Computed values

Ru(0001) (clean), band of the antisymmetric C-H stretch of CH2 bonded to C and three Ru (one mode per cell) at the reacting site before the step Et* → CH2=CH2* + H* (earlier: Et is adsorbed alone), 1.0 nm² surface cell
functional: PBEsol
mean length of the stretching bonds: 1.182 Å

a-SiO2 (4.1 OH/nm²), band of the antisymmetric C-H stretch of CH3 bonded to C (mixed with the antisymmetric C-H stretch of CH3 bonded to N; 3 modes per cell) at the reacting site before the step (O)2Hf(NEtMe)2* + H2O → (O)2Hf(NEtMe)(OH)* + HNEtMe (earlier: Hf(NEtMe)4 binds at O-H and loses NEtMe as HNEtMe, then the grafted group loses NEtMe as HNEtMe to another O-H), 1.5 nm² surface cell
functional: rev-vdW-DF2
remark: one small patch, and a learned potential made the glass
mean length of the stretching bonds: 1.101 Å

hydroxylated α-Al2O3(0001) surface with 15.3 bridging OH groups per nm², band of the antisymmetric C-H stretch of CH3 bonded to Al (10 modes per cell) at the reacting site after the step O-SiMe3* + Al2Me6 → O-Al2Me5* + SiMe4 (earlier: SiMe3(NMe2) binds at O-H and loses NMe2 as HNMe2), 1.4 nm² surface cell
functional: rev-vdW-DF2
remark: the product may have lower forms
mean length of the stretching bonds: 1.105 Å

Si(001)-2×1 surface without adsorbates, band of the antisymmetric B-H stretch of BH2 bonded to C and Si (one mode per cell) at the reacting site after the step BH3(g) → BH2* + H* (at the two atoms of one dimer (bare Si and bare C)), 2.4 nm² surface cell
functional: rev-vdW-DF2
remark: the product may have lower forms
mean length of the stretching bonds: 1.206 Å

hydroxylated monoclinic HfO2(-111) with terminal and bridging OH densities of 2.3 and 2.3 nm⁻² respectively, band of the symmetric S-O stretch of O bonded to Hf and S (mixed with the skeletal bend at S bonded to C and three O; one mode per cell) at the reacting site after the step OH* + MeSO3H → O3SMe* + H2O, 1.3 nm² surface cell
functional: r2SCAN+rVV10
remark: the product may have lower forms
mean length of the stretching bonds: 1.490 Å
Cartesian force constant between the bond's two atoms (along the bond): 35.5 eV/Å²
share of the named motion in the band: 54 %

Cu(100) (clean), band of the symmetric C-H stretch of CH3 bonded to N (2 modes per cell) at the reacting site after the step SiMe3(NMe2) → SiMe3* + NMe2*, 1.0 nm² surface cell
functional: rev-vdW-DF2
remark: the product may have lower forms
mean length of the stretching bonds: 1.110 Å

β-Si3N4(0001) surface terminated with 6.0 NH2 and 6.0 NH per nm², band of the antisymmetric C-H stretch of CH3 bonded to C (2 modes per cell) at the reacting site after the step N-H* + Ru(EtCp)(dmpd) → N-Ru(EtCp)* + Hdmpd (dmpd = 2,4-dimethylpentadienyl), 1.5 nm² surface cell
functional: r2SCAN+rVV10
remark: the product may have lower forms
mean length of the stretching bonds: 1.094 Å
Cartesian force constant between the bond's two atoms (along the bond): 29.7 eV/Å²

amorphous InGaZnO4 with 6.9 OH per nm², band of the O-H stretch of OH bonded to Ga (one mode per cell) at the reacting site before the step O-H* + O-AlMe2* → (O)2AlMe* + CH4 (earlier: AlMe3 monomer binds at O-H and loses Me as CH4), 1.2 nm² cell
functional: rev-vdW-DF2
remark: one small patch, and a learned potential made the glass
mean length of the stretching bonds: 0.973 Å